Computed values

NbNi2Ga (#123); PBE; volume: 13.4 Å³ per atom
nickel germanide (#221); PBE; density of states within about 0.2 eV of the Fermi level: 0.482 states/eV per atom; mean Fermi velocity: 6.656 10⁵ m/s